Calculated properties

According to r2SCAN+DMFT at 600 K with a fixed double counting, paramagnetic, HfMn2H2 (space group I-4) (double counting: fixed, bands: r2scan, kelvin: 600) has a paramagnetic DMFT band gap of 0.0 eV, a largest screened local moment along one axis from paramagnetic DMFT of 1.91 Bohr magnetons and a largest instantaneous local magnetic moment along one axis from DMFT of 2.71 Bohr magnetons. According to r2SCAN+DMFT at 600 K with a fixed double counting, paramagnetic, FeNiSbAs (space group Pmn21) (double counting: fixed, bands: r2scan, kelvin: 600) has a paramagnetic DMFT band gap of 0.0 eV, a largest screened local moment along one axis from paramagnetic DMFT of 0.61 Bohr magnetons and a largest instantaneous local magnetic moment along one axis from DMFT of 1.79 Bohr magnetons. According to PBEsol+DMFT at 600 K with a fixed double counting, paramagnetic, Co7Si (space group Im-3m) (double counting: fixed, bands: pbesol, kelvin: 600) has a paramagnetic DMFT band gap of 0.0 eV, a DMFT quasiparticle mass enhancement m*/m_b of 3.08, a γ_DMFT per f.u. of 282.0 mJ/(mol K²), a largest screened local moment along one axis from paramagnetic DMFT of 1.32 Bohr magnetons and a largest instantaneous local magnetic moment along one axis from DMFT of 1.77 Bohr magnetons. According to r2SCAN+DMFT at 600 K with a fixed double counting, paramagnetic, Ti3Mn3GeSi2 (space group P-6) has a paramagnetic DMFT band gap of 0.0 eV, a largest instantaneous local magnetic moment along one axis from DMFT of 2.16 Bohr magnetons and a largest screened local moment along one axis from paramagnetic DMFT of 0.94 Bohr magnetons. According to r2SCAN+DMFT at 600 K, paramagnetic, Ba3Sc2Cr2Si2O5 (space group I4/mmm) (double counting: following, bands: r2scan, kelvin: 600) has a paramagnetic DMFT band gap of 0.0 eV, a largest screened local moment along one axis from paramagnetic DMFT of 3.03 Bohr magnetons and a largest instantaneous local magnetic moment along one axis from DMFT of 3.43 Bohr magnetons. At the r2SCAN+DMFT at 600 K with a fixed double counting, paramagnetic level, HfTiMn3SiH3 (space group P63mc) (double counting: fixed, bands: r2scan, kelvin: 600) shows a paramagnetic DMFT band gap of 0.0 eV, a largest screened local moment along one axis from paramagnetic DMFT of 0.91 Bohr magnetons and a largest instantaneous local magnetic moment along one axis from DMFT of 2.09 Bohr magnetons. According to r2SCAN+DMFT at 600 K with a fixed double counting, paramagnetic, NbV4CrAu2 (space group P-4m2) (double counting: fixed, bands: r2scan, kelvin: 600) has a paramagnetic DMFT band gap of 0.0 eV, a largest screened local moment along one axis from paramagnetic DMFT of 1.16 Bohr magnetons and a largest instantaneous local magnetic moment along one axis from DMFT of 2.32 Bohr magnetons. At the PBEsol+DMFT at 600 K with a fixed double counting, paramagnetic level, Li3Fe4As4 (space group P4mm) (double counting: fixed, kelvin: 600) shows a paramagnetic DMFT band gap of 0.0 eV, a DMFT quasiparticle mass enhancement m*/m_b of 3.30, a γ_DMFT per f.u. of 70.2 mJ/(mol K²), a largest screened local moment along one axis from paramagnetic DMFT of 1.40 Bohr magnetons and a largest instantaneous local magnetic moment along one axis from DMFT of 2.18 Bohr magnetons.